rev-vdW-DF2//PBE0-D3(BJ) gives the gas-phase reaction Mo2O2Cl8 → 2 MoOCl4 (remark: not checked against measurements) a dissociation enthalpy at 298 K of 27.6 kJ/mol.